Within hybrid DFT (HSE06), triclinic Cr3O24P6Ti (P1) is found to have a size of the largest magnetic moment inside any chromium atomic sphere of 1.71 Bohr magnetons.

Within DFT (r2SCAN), monoclinic NOSe2Sm3 (C2/m) is found to have a minimum Sm–N interatomic distance of 2.22 Å, a minimum Sm–O interatomic distance of 2.33 Å and a minimum Sm–Se interatomic distance of 2.90 Å.